Calculated properties

We ran r²SCAN + dilute-defect thermodynamics on Re on Al's site in Al6Re [Cmcm] (the 8f Al site) (remark: not checked against measurements) and found that its effective formation energy at low temperature (stoichiometric crystal) is 1.86 eV.